Relaxed structures from a DFT study of Ti(NH2)Cp2 adsorbed on N/Ti-terminated TiN(100)

They can include metastable forms and reference structures, such as a clean host or a free molecule. Learned potentials proposed many of the starting structures, and made any amorphous part.

A slab (C10H12N61Ti61), relaxed in rev-vdW-DF2 with the first 60 atoms held:
144
Lattice="12.3329 0 0 -5.8037 10.882 0 0 0 25" pbc="T T F"
N 0.01 0 6
Ti 7.627 0.363 6
N 2.912 0.726 6
Ti 10.529 1.088 6
N 5.814 1.451 6
Ti 1.098 1.814 6
N 8.716 2.176 6
Ti 4 2.539 6
N -0.715 2.902 6
Ti 6.902 3.265 6
N 2.186 3.627 6
Ti 9.804 3.99 6
N 5.088 4.353 6
Ti 0.373 4.715 6
N 7.99 5.078 6
Ti 3.275 5.441 6
N -1.441 5.804 6
Ti 6.177 6.167 6
N 1.461 6.529 6
Ti -3.255 6.892 6
N 4.363 7.255 6
Ti -0.353 7.617 6
N 7.265 7.98 6
Ti 2.549 8.343 6
N -2.166 8.706 6
Ti 5.451 9.068 6
N 0.736 9.431 6
Ti -3.98 9.794 6
N 3.637 10.156 6
Ti -1.078 10.519 6
Ti 0.01 0 8.115
N 7.627 0.363 8.115
Ti 2.912 0.726 8.115
N 10.529 1.088 8.115
Ti 5.814 1.451 8.115
N 1.098 1.814 8.115
Ti 8.716 2.176 8.115
N 4 2.539 8.115
Ti -0.715 2.902 8.115
N 6.902 3.265 8.115
Ti 2.186 3.627 8.115
N 9.804 3.99 8.115
Ti 5.088 4.353 8.115
N 0.373 4.715 8.115
Ti 7.99 5.078 8.115
N 3.275 5.441 8.115
Ti -1.441 5.804 8.115
N 6.177 6.167 8.115
Ti 1.461 6.529 8.115
N -3.255 6.892 8.115
Ti 4.363 7.255 8.115
N -0.353 7.617 8.115
Ti 7.265 7.98 8.115
N 2.549 8.343 8.115
Ti -2.166 8.706 8.115
N 5.451 9.068 8.115
Ti 0.736 9.431 8.115
N -3.98 9.794 8.115
Ti 3.637 10.156 8.115
N -1.078 10.519 8.115
Ti 7.623 0.366 10.214
N 2.912 0.719 10.245
Ti 10.522 1.088 10.214
N 5.811 1.447 10.247
Ti 1.103 1.81 10.214
N 8.713 2.181 10.24
Ti 4.005 2.539 10.215
N -0.717 2.901 10.237
Ti 6.908 3.277 10.227
N 2.186 3.625 10.244
Ti 9.8 4.008 10.227
N 5.094 4.354 10.247
Ti 0.363 4.722 10.227
Ti 3.278 5.433 10.214
N -1.447 5.807 10.245
Ti 6.192 6.172 10.232
N 1.456 6.532 10.242
N 4.362 7.252 10.236
Ti -0.388 7.618 10.234
N 7.269 7.976 10.243
Ti 2.545 8.344 10.214
Ti 5.462 9.063 10.223
N 0.73 9.428 10.242
Ti -3.962 9.761 10.239
N 3.636 10.155 10.242
Ti -1.093 10.497 10.226
N -5.788 10.878 10.239
N 7.995 5.09 10.278
Ti -3.247 6.905 10.337
N -2.167 8.703 10.265
Ti 0.009 0.013 12.222
Ti 2.916 0.73 12.23
Ti 5.82 1.461 12.235
Ti 8.715 2.165 12.229
Ti -0.714 2.883 12.221
Ti 2.189 3.622 12.234
Ti 5.08 4.35 12.24
Ti 1.475 6.533 12.224
Ti 4.343 7.243 12.219
Ti 0.741 9.436 12.227
Ti 3.631 10.157 12.23
N 9.811 3.967 12.344
Ti 7.973 5.067 12.305
Ti -1.424 5.795 12.286
Ti 7.246 7.985 12.283
N 5.43 9.078 12.348
N -1.065 10.541 12.35
N 7.625 0.361 12.388
N 10.528 1.085 12.389
N 1.098 1.812 12.389
N 3.999 2.537 12.391
N 6.901 3.26 12.416
N 0.385 4.703 12.366
N 3.271 5.438 12.392
N 6.15 6.16 12.377
N -0.328 7.612 12.37
N 2.549 8.342 12.389
Ti -2.179 8.687 12.444
N -3.988 9.81 12.388
N -3.276 6.868 12.603
H 6.189 8.331 14.079
H -0.603 5.228 14.182
N -1.929 8.683 14.547
H 9.398 3.896 14.651
H -0.939 8.493 14.711
C -1.372 5.487 14.922
C 6.898 8.082 14.876
Ti -3.203 7.012 14.978
H -2.134 9.558 15.034
H -4.293 9.974 15.066
C 9.8 4.708 15.244
H 6.18 6.06 15.514
C -4.57 9.011 15.49
C 6.8 6.932 15.708
C -1.103 6.344 16.027
H -0.265 7.032 16.108
C 9.367 5.114 16.52
C -4.112 8.449 16.704
C 7.573 7.193 16.861
H 8.51 4.701 17.043
C -2.082 6.12 17.005
H -3.429 8.913 17.412
H 7.655 6.553 17.732
H -2.16 6.641 17.956

A slab (C10H12N61Ti61, net moment 0.7 μB), relaxed in rev-vdW-DF2 with the first 60 atoms held:
144
Lattice="12.3329 0 0 -5.8037 10.882 0 0 0 25" pbc="T T F"
N 0.01 0 6
Ti 7.627 0.363 6
N 2.912 0.726 6
Ti 10.529 1.088 6
N 5.814 1.451 6
Ti 1.098 1.814 6
N 8.716 2.176 6
Ti 4 2.539 6
N -0.715 2.902 6
Ti 6.902 3.265 6
N 2.186 3.627 6
Ti 9.804 3.99 6
N 5.088 4.353 6
Ti 0.373 4.715 6
N 7.99 5.078 6
Ti 3.275 5.441 6
N -1.441 5.804 6
Ti 6.177 6.167 6
N 1.461 6.529 6
Ti -3.255 6.892 6
N 4.363 7.255 6
Ti -0.353 7.617 6
N 7.265 7.98 6
Ti 2.549 8.343 6
N -2.166 8.706 6
Ti 5.451 9.068 6
N 0.736 9.431 6
Ti -3.98 9.794 6
N 3.637 10.156 6
Ti -1.078 10.519 6
Ti 0.01 0 8.115
N 7.627 0.363 8.115
Ti 2.912 0.726 8.115
N 10.529 1.088 8.115
Ti 5.814 1.451 8.115
N 1.098 1.814 8.115
Ti 8.716 2.176 8.115
N 4 2.539 8.115
Ti -0.715 2.902 8.115
N 6.902 3.265 8.115
Ti 2.186 3.627 8.115
N 9.804 3.99 8.115
Ti 5.088 4.353 8.115
N 0.373 4.715 8.115
Ti 7.99 5.078 8.115
N 3.275 5.441 8.115
Ti -1.441 5.804 8.115
N 6.177 6.167 8.115
Ti 1.461 6.529 8.115
N -3.255 6.892 8.115
Ti 4.363 7.255 8.115
N -0.353 7.617 8.115
Ti 7.265 7.98 8.115
N 2.549 8.343 8.115
Ti -2.166 8.706 8.115
N 5.451 9.068 8.115
Ti 0.736 9.431 8.115
N -3.98 9.794 8.115
Ti 3.637 10.156 8.115
N -1.078 10.519 8.115
Ti 7.634 0.361 10.22
N 2.911 0.725 10.241
N 5.814 1.458 10.242
Ti 1.086 1.789 10.233
N 8.72 2.177 10.245
Ti 3.999 2.55 10.223
Ti 6.901 3.286 10.226
N 2.183 3.622 10.25
Ti 9.794 3.998 10.223
N 5.086 4.355 10.247
Ti 0.377 4.713 10.215
N 7.989 5.078 10.243
Ti 3.282 5.441 10.224
N -1.439 5.801 10.241
Ti 6.179 6.166 10.212
N 1.466 6.528 10.243
Ti -3.267 6.877 10.223
Ti -0.351 7.611 10.211
Ti 2.562 8.352 10.23
N -2.174 8.704 10.241
N 0.733 9.431 10.234
Ti -4.009 9.796 10.23
Ti -1.081 10.523 10.208
Ti 10.546 1.055 10.252
N -0.72 2.898 10.252
N 4.367 7.264 10.266
N 7.257 7.982 10.271
N 3.642 10.153 10.258
N -5.792 10.875 10.258
Ti 5.452 9.086 10.384
Ti 2.932 0.729 12.229
Ti 5.806 1.454 12.228
Ti 8.715 2.201 12.229
Ti -0.721 2.909 12.241
Ti 2.191 3.628 12.24
Ti -1.441 5.801 12.231
Ti 1.446 6.53 12.232
Ti -2.154 8.709 12.222
Ti 0.707 9.417 12.218
Ti 5.103 4.349 12.268
Ti 7.975 5.079 12.306
N 6.169 6.161 12.289
N -3.231 6.895 12.341
Ti 4.34 7.19 12.284
Ti 7.301 7.922 12.311
Ti 3.578 10.182 12.323
Ti 0.043 0.031 12.396
N 7.598 0.379 12.35
N 10.519 1.117 12.406
N 1.112 1.836 12.376
N 4 2.537 12.396
N 6.9 3.25 12.364
N 9.807 3.993 12.394
N 0.372 4.714 12.387
N 3.266 5.436 12.402
N -0.355 7.612 12.39
N 2.516 8.335 12.371
N -3.946 9.779 12.356
N -1.079 10.52 12.386
N 5.439 9.049 12.478
H 2.456 10.487 14.278
Ti 5.301 9.266 14.495
H -4.515 10.311 14.623
N -5.489 10.625 14.558
H 8.424 4.524 14.78
C 7.6 5.241 14.82
H 5.797 3.913 15.044
C 6.22 4.92 15.043
C 7.745 6.634 14.987
H -3.644 7.176 15.016
C 3.22 10.088 14.954
H 0.211 0.55 15.178
H 2.619 7.937 15.202
C 5.534 6.094 15.347
C 6.466 7.191 15.289
H 10.157 1.058 15.506
C 3.224 8.776 15.535
H 4.476 6.159 15.592
C 9.935 0.012 15.707
H 6.417 8.086 15.933
C 4.134 8.789 16.615
C 4.698 10.086 16.722
H 4.395 7.936 17.236
H 5.457 10.391 17.438

A slab (C10H12N61Ti61, net moment 0.5 μB), relaxed in rev-vdW-DF2 with the first 60 atoms held:
144
Lattice="12.3329 0 0 -5.8037 10.882 0 0 0 25" pbc="T T F"
N 0.01 0 6
Ti 7.627 0.363 6
N 2.912 0.726 6
Ti 10.529 1.088 6
N 5.814 1.451 6
Ti 1.098 1.814 6
N 8.716 2.176 6
Ti 4 2.539 6
N -0.715 2.902 6
Ti 6.902 3.265 6
N 2.186 3.627 6
Ti 9.804 3.99 6
N 5.088 4.353 6
Ti 0.373 4.715 6
N 7.99 5.078 6
Ti 3.275 5.441 6
N -1.441 5.804 6
Ti 6.177 6.167 6
N 1.461 6.529 6
Ti -3.255 6.892 6
N 4.363 7.255 6
Ti -0.353 7.617 6
N 7.265 7.98 6
Ti 2.549 8.343 6
N -2.166 8.706 6
Ti 5.451 9.068 6
N 0.736 9.431 6
Ti -3.98 9.794 6
N 3.637 10.156 6
Ti -1.078 10.519 6
Ti 0.01 0 8.115
N 7.627 0.363 8.115
Ti 2.912 0.726 8.115
N 10.529 1.088 8.115
Ti 5.814 1.451 8.115
N 1.098 1.814 8.115
Ti 8.716 2.176 8.115
N 4 2.539 8.115
Ti -0.715 2.902 8.115
N 6.902 3.265 8.115
Ti 2.186 3.627 8.115
N 9.804 3.99 8.115
Ti 5.088 4.353 8.115
N 0.373 4.715 8.115
Ti 7.99 5.078 8.115
N 3.275 5.441 8.115
Ti -1.441 5.804 8.115
N 6.177 6.167 8.115
Ti 1.461 6.529 8.115
N -3.255 6.892 8.115
Ti 4.363 7.255 8.115
N -0.353 7.617 8.115
Ti 7.265 7.98 8.115
N 2.549 8.343 8.115
Ti -2.166 8.706 8.115
N 5.451 9.068 8.115
Ti 0.736 9.431 8.115
N -3.98 9.794 8.115
Ti 3.637 10.156 8.115
N -1.078 10.519 8.115
Ti 7.625 0.368 10.213
N 2.911 0.72 10.242
Ti 10.524 1.085 10.216
N 5.811 1.445 10.246
Ti 1.101 1.808 10.217
N 8.715 2.18 10.244
Ti 4.007 2.539 10.214
N -0.716 2.898 10.235
Ti 6.904 3.27 10.218
N 2.187 3.624 10.241
Ti 9.803 4.009 10.233
N 5.093 4.355 10.244
Ti 0.365 4.719 10.221
Ti 3.278 5.434 10.212
Ti 6.195 6.176 10.232
N 1.457 6.531 10.241
N 4.363 7.253 10.233
Ti -0.387 7.614 10.244
Ti 2.546 8.345 10.213
Ti 5.464 9.063 10.218
N 0.733 9.427 10.246
Ti -3.968 9.76 10.228
N 3.637 10.155 10.24
Ti -1.091 10.494 10.231
N -5.788 10.878 10.239
N 7.996 5.09 10.283
N -1.45 5.809 10.258
N 7.273 7.975 10.271
N -2.169 8.703 10.257
Ti -3.246 6.911 10.414
Ti 0.013 0.006 12.234
Ti 2.908 0.742 12.229
Ti 5.817 1.454 12.234
Ti 8.722 2.161 12.235
Ti -0.715 2.867 12.219
Ti 2.191 3.62 12.23
Ti 5.07 4.349 12.238
Ti 1.481 6.536 12.225
Ti 4.341 7.243 12.215
Ti 0.748 9.43 12.235
Ti 3.635 10.155 12.229
N 0.397 4.698 12.349
Ti 7.953 5.03 12.299
Ti -1.393 5.77 12.313
N 5.425 9.076 12.324
N -3.992 9.818 12.334
N 7.627 0.361 12.386
N 10.527 1.08 12.394
N 1.101 1.812 12.387
N 4 2.537 12.388
N 6.9 3.259 12.407
N 9.81 3.958 12.371
N 3.271 5.436 12.387
N 6.147 6.154 12.373
N -0.319 7.623 12.394
Ti 7.221 8.012 12.359
N 2.552 8.342 12.387
Ti -2.156 8.743 12.41
N -1.057 10.547 12.356
N -3.259 6.874 12.558
H -0.67 4.897 14.177
H 5.927 7.696 14.265
N -2.359 8.905 14.531
Ti -3.023 6.972 14.606
H 6.172 10.366 14.704
H -3.107 9.569 14.777
C -1.32 5.411 14.894
C 6.683 8.186 14.877
H -1.534 9.16 15.078
H 9.356 3.933 15.24
C 6.693 9.559 15.227
H -0.077 7.201 15.392
C -2.458 4.838 15.548
C -0.913 6.552 15.644
C 7.385 7.469 15.906
H 7.189 6.415 16.112
C -4.919 9.705 16.43
C -2.74 5.635 16.677
C -1.793 6.693 16.734
C 7.812 8.432 16.866
H -4.709 10.647 16.935
H 8.779 5.479 17.38
H -1.778 7.496 17.465
H -3.982 8.222 17.788

A slab (C10H12N61Ti61), relaxed in rev-vdW-DF2 with the first 60 atoms held:
144
Lattice="12.3329 0 0 -5.8037 10.882 0 0 0 25" pbc="T T F"
N 0.01 0 6
Ti 7.627 0.363 6
N 2.912 0.726 6
Ti 10.529 1.088 6
N 5.814 1.451 6
Ti 1.098 1.814 6
N 8.716 2.176 6
Ti 4 2.539 6
N -0.715 2.902 6
Ti 6.902 3.265 6
N 2.186 3.627 6
Ti 9.804 3.99 6
N 5.088 4.353 6
Ti 0.373 4.715 6
N 7.99 5.078 6
Ti 3.275 5.441 6
N -1.441 5.804 6
Ti 6.177 6.167 6
N 1.461 6.529 6
Ti -3.255 6.892 6
N 4.363 7.255 6
Ti -0.353 7.617 6
N 7.265 7.98 6
Ti 2.549 8.343 6
N -2.166 8.706 6
Ti 5.451 9.068 6
N 0.736 9.431 6
Ti -3.98 9.794 6
N 3.637 10.156 6
Ti -1.078 10.519 6
Ti 0.01 0 8.115
N 7.627 0.363 8.115
Ti 2.912 0.726 8.115
N 10.529 1.088 8.115
Ti 5.814 1.451 8.115
N 1.098 1.814 8.115
Ti 8.716 2.176 8.115
N 4 2.539 8.115
Ti -0.715 2.902 8.115
N 6.902 3.265 8.115
Ti 2.186 3.627 8.115
N 9.804 3.99 8.115
Ti 5.088 4.353 8.115
N 0.373 4.715 8.115
Ti 7.99 5.078 8.115
N 3.275 5.441 8.115
Ti -1.441 5.804 8.115
N 6.177 6.167 8.115
Ti 1.461 6.529 8.115
N -3.255 6.892 8.115
Ti 4.363 7.255 8.115
N -0.353 7.617 8.115
Ti 7.265 7.98 8.115
N 2.549 8.343 8.115
Ti -2.166 8.706 8.115
N 5.451 9.068 8.115
Ti 0.736 9.431 8.115
N -3.98 9.794 8.115
Ti 3.637 10.156 8.115
N -1.078 10.519 8.115
N 0.004 0.004 10.245
Ti 7.643 0.369 10.232
N 2.907 0.728 10.241
N 5.813 1.448 10.236
Ti 1.063 1.814 10.234
N 8.72 2.172 10.242
Ti 3.996 2.541 10.214
Ti 6.913 3.259 10.223
N 2.181 3.624 10.242
Ti 9.822 3.957 10.239
N 5.087 4.352 10.242
Ti 0.358 4.693 10.226
N 7.996 5.075 10.239
Ti 3.27 5.444 10.213
N -1.441 5.797 10.245
Ti 6.17 6.167 10.214
N 1.458 6.526 10.247
Ti -3.25 6.888 10.214
N 4.36 7.259 10.241
Ti -0.347 7.617 10.215
N 7.263 7.979 10.237
Ti 2.556 8.355 10.227
N -2.167 8.704 10.244
Ti 5.447 9.086 10.227
N 0.741 9.432 10.247
Ti -3.99 9.801 10.227
Ti -1.074 10.511 10.214
Ti 10.537 1.102 10.337
N -0.716 2.899 10.265
N 3.642 10.168 10.278
Ti 2.926 0.73 12.224
Ti 5.794 1.44 12.219
Ti 2.192 3.632 12.227
Ti 5.081 4.353 12.23
Ti 7.989 5.092 12.222
Ti -1.437 5.808 12.23
Ti 1.468 6.539 12.235
Ti 4.362 7.243 12.229
Ti 7.266 7.962 12.221
Ti -2.164 8.7 12.234
Ti 0.727 9.428 12.24
Ti 8.698 2.181 12.283
N 6.881 3.274 12.348
N 0.386 4.738 12.349
N 5.459 9.045 12.344
Ti 3.621 10.144 12.306
Ti -5.776 10.874 12.286
N 7.601 0.356 12.376
N 1.123 1.809 12.371
N 4 2.538 12.389
Ti -0.728 2.883 12.444
N 9.796 4.006 12.389
N 3.273 5.439 12.388
N 6.175 6.163 12.389
N -3.255 6.891 12.389
N -0.353 7.615 12.391
N 2.548 8.338 12.416
N -3.967 9.781 12.365
N -1.081 10.516 12.392
N 10.509 1.064 12.603
H 7.643 2.527 14.076
H -4.941 10.321 14.179
N -0.485 2.885 14.547
H 0.505 2.703 14.717
H 5.071 8.973 14.651
C 8.35 2.27 14.873
C 6.622 10.576 14.919
Ti 10.584 1.204 14.976
H -0.7 3.759 15.03
H 9.481 4.165 15.088
C 5.469 9.788 15.244
H 7.634 0.239 15.487
C 9.208 3.196 15.501
C 8.251 1.111 15.693
C 0.358 0.553 16.023
H 1.19 1.248 16.103
C 5.035 10.19 16.52
C 9.661 2.624 16.711
C 9.019 1.363 16.852
C 11.716 0.322 17.004
H 4.184 9.769 17.046
H 10.338 3.084 17.427
H 9.097 0.715 17.717
H 11.635 0.842 17.955

A slab (C10H12N61Ti61, net moment 0.5 μB), relaxed in rev-vdW-DF2 with the first 60 atoms held:
144
Lattice="12.3329 0 0 -5.8037 10.882 0 0 0 25" pbc="T T F"
N 0.01 0 6
Ti 7.627 0.363 6
N 2.912 0.726 6
Ti 10.529 1.088 6
N 5.814 1.451 6
Ti 1.098 1.814 6
N 8.716 2.176 6
Ti 4 2.539 6
N -0.715 2.902 6
Ti 6.902 3.265 6
N 2.186 3.627 6
Ti 9.804 3.99 6
N 5.088 4.353 6
Ti 0.373 4.715 6
N 7.99 5.078 6
Ti 3.275 5.441 6
N -1.441 5.804 6
Ti 6.177 6.167 6
N 1.461 6.529 6
Ti -3.255 6.892 6
N 4.363 7.255 6
Ti -0.353 7.617 6
N 7.265 7.98 6
Ti 2.549 8.343 6
N -2.166 8.706 6
Ti 5.451 9.068 6
N 0.736 9.431 6
Ti -3.98 9.794 6
N 3.637 10.156 6
Ti -1.078 10.519 6
Ti 0.01 0 8.115
N 7.627 0.363 8.115
Ti 2.912 0.726 8.115
N 10.529 1.088 8.115
Ti 5.814 1.451 8.115
N 1.098 1.814 8.115
Ti 8.716 2.176 8.115
N 4 2.539 8.115
Ti -0.715 2.902 8.115
N 6.902 3.265 8.115
Ti 2.186 3.627 8.115
N 9.804 3.99 8.115
Ti 5.088 4.353 8.115
N 0.373 4.715 8.115
Ti 7.99 5.078 8.115
N 3.275 5.441 8.115
Ti -1.441 5.804 8.115
N 6.177 6.167 8.115
Ti 1.461 6.529 8.115
N -3.255 6.892 8.115
Ti 4.363 7.255 8.115
N -0.353 7.617 8.115
Ti 7.265 7.98 8.115
N 2.549 8.343 8.115
Ti -2.166 8.706 8.115
N 5.451 9.068 8.115
Ti 0.736 9.431 8.115
N -3.98 9.794 8.115
Ti 3.637 10.156 8.115
N -1.078 10.519 8.115
Ti 7.633 0.377 10.21
N 2.917 0.723 10.247
Ti 10.513 1.1 10.237
Ti 1.098 1.812 10.223
Ti 4.011 2.528 10.223
Ti 6.931 3.265 10.236
N 2.191 3.627 10.238
N 5.092 4.349 10.242
Ti 0.361 4.714 10.22
Ti 3.273 5.447 10.213
Ti 6.201 6.154 10.227
N 1.461 6.533 10.239
Ti -3.257 6.866 10.231
N 4.367 7.255 10.247
Ti -0.357 7.611 10.227
N 7.267 7.98 10.245
Ti 2.544 8.355 10.223
N -2.166 8.702 10.248
Ti 5.444 9.071 10.221
N 0.735 9.433 10.244
Ti -3.975 9.794 10.219
Ti -1.069 10.523 10.228
N -5.797 10.881 10.246
N 5.819 1.456 10.252
N 8.721 2.183 10.26
N -0.723 2.901 10.264
N 7.988 5.076 10.25
N -1.448 5.794 10.265
N 3.639 10.16 10.25
Ti 9.781 3.986 10.366
Ti 2.919 0.732 12.241
Ti 2.206 3.634 12.222
Ti 5.072 4.351 12.223
Ti 1.482 6.53 12.227
Ti 4.364 7.261 12.235
Ti 7.263 7.986 12.233
Ti -2.171 8.722 12.238
Ti 0.737 9.425 12.248
Ti -5.79 10.861 12.235
N 7.617 0.334 12.252
Ti 5.822 1.426 12.294
Ti -0.667 2.864 12.282
N 6.875 3.272 12.32
N 0.401 4.72 12.344
Ti -1.411 5.855 12.282
Ti 3.623 10.158 12.275
N 10.548 1.063 12.36
N 1.108 1.812 12.404
Ti 8.682 2.123 12.397
N 4.005 2.539 12.401
Ti 7.964 5.085 12.404
N 3.276 5.443 12.39
N 6.149 6.184 12.359
N -3.258 6.912 12.383
N -0.347 7.617 12.415
N 2.551 8.336 12.381
N 5.454 9.068 12.4
N -3.977 9.794 12.392
N -1.086 10.512 12.38
N 9.82 3.976 12.453
Ti 9.63 3.839 14.461
H 0.378 3.306 14.577
N 7.915 5.002 14.553
H -0.354 5.931 14.68
C 6.849 1.61 14.825
C 8.306 1.828 14.765
H 6.108 2.408 14.901
H 7.066 4.556 14.916
C 6.594 0.253 15.022
C 8.871 0.49 14.969
H 7.968 5.927 14.987
H 9.936 0.281 15.074
C 2.038 10.443 15.098
H -0.196 10.684 15.134
C -0.449 3.723 15.152
C -0.835 5.104 15.203
H 2.162 9.371 15.252
H 8.607 2.578 15.565
C -1.214 3.019 16.116
C -1.841 5.227 16.198
H 11.181 1.953 16.323
H -2.347 6.149 16.473
C -2.077 3.949 16.764
H 9.54 3.72 17.55
